With r2SCAN meta-GGA, we obtain for Cd6MgHg5S6Te6 [P31m] a density of 6.087 g/cm³, a mean distance to the nearest neighbour of 2.640 Å, a lattice constant a of 7.622 Å, a lattice constant c of 14.42 Å, a mean distance from Hg to its 4 nearest neighbours of 2.738 Å and a mean distance from Mg to its 4 nearest neighbours of 2.745 Å. With AM05, we obtain for a neutral Ge-on-Si antisite (Ge(Si)) in GeSiO4 [P21/c] (36-atom cell) a calculated widest gap near the Fermi level of 2.872 eV and a calculated gap between filled and empty levels of 2.872 eV.